When Pt₅Al₃ (space group #55) is calculated with PBE, the DOS near EF (about ±0.4 eV) is 0.274 states/eV per atom.
When HfMoN₂ (space group #164) (ε_biax = -1.6% in the (112̄0) plane) is calculated with r2SCAN, the average volume per atom is 10.7 Å^3/atom.